DFT results

## indium bismuth selenide InBiSe2 [R3m], uniaxial strain ε = +0.5% along [1-100]
DSH results
remark: doubtful: the k-points may have missed a band edge, or a crossing of bands
calculated energy band gap: 0.60 eV

## Pd-Au-In compound Pd5AuIn4 [P4/mmm], (100) in-plane biaxial strain of +1%
MS-B86bl results
calculated energy band gap: 0.00 eV